First-principles data

OFR2 predicts that CuAuZnGeS4 (I-4) has a formation enthalpy of -0.39 eV per atom.
MS0 predicts that MgBe3O4 (Cm) has a formation enthalpy of -2.79 eV per atom.
PBEsol predicts that VMo2S5Se (P3m1) (remark: doubtful: it includes the strain energy of another functional's geometry) has a formation enthalpy of -0.98 eV per atom.
HSE06 predicts that Ti2Zn2NiCuAl2 (P-4m2) has a formation enthalpy of -0.29 eV per atom.
AM05 predicts that SrCaAgP (F-43m) has a formation enthalpy of -0.60 eV per atom.
LAK predicts that Ba2AuAlO4 (P4/mmm) (remark: doubtful: it includes the strain energy of another functional's geometry) has a formation enthalpy of -2.57 eV per atom.
mBEEF predicts that VCr (Pm-3m) has a formation enthalpy of 0.05 eV per atom.
PBEsol gives TaAlRu3 (Cmcm) a formation enthalpy of -0.37 eV per atom.
r²SCAN gives W4MoN5 (P-6m2) a formation enthalpy of -0.21 eV per atom.
r²SCAN gives Ni2ScGe2 (I4/mmm) a formation enthalpy of -0.60 eV per atom.
r²SCAN gives MgLaCo2P2 (P-3m1) a formation enthalpy of -0.76 eV per atom.
HSE06 predicts that In2C (P63/mmc) has a formation enthalpy of 0.78 eV per atom.
r²SCAN gives Ta2TiWC2 (P3m1) a formation enthalpy of -0.61 eV per atom.
r2SCAN+D3(BJ) predicts that Rb4Pd2SeS3 (Cm) (remark: doubtful: it includes the strain energy of another functional's geometry) has a formation enthalpy of -1.10 eV per atom.
PET-OMat-S (machine-learned potential) predicts that C2GeSi7 (Imm2) has a formation enthalpy of 0.27 eV per atom.
HSE06 gives Ta4CP (C2/m) a formation enthalpy of -0.53 eV per atom.
PET-OMAD-S (machine-learned potential) gives AgCuGa2 (Pmm2) a formation enthalpy of 0.01 eV per atom.
LDA gives CaHfN2 (R-3m) (remark: doubtful: it includes the strain energy of another functional's geometry) a formation enthalpy of -1.93 eV per atom.
PET-OMAD-S (machine-learned potential) predicts that HgSn4SeTe4 (I4mm) has a formation enthalpy of -0.27 eV per atom.
MS-B86bl gives MnLi5 (Cmmm) (remark: not the ground state; doubtful: it includes the strain energy of another functional's geometry) a formation enthalpy of 0.14 eV per atom.
PET-OMat-S (machine-learned potential) gives Mn4Rh4BiSb3 (P-43m) a formation enthalpy of -0.18 eV per atom.
OFR2 predicts that ruthenium sesquisilicide (P-3m1) has a formation enthalpy of -0.35 eV per atom.
HSE06 gives Mg5ZnO6 (P-6m2) a formation enthalpy of -2.58 eV per atom.
r2SCAN-L predicts that TaTiN (P31m) has a formation enthalpy of -1.22 eV per atom.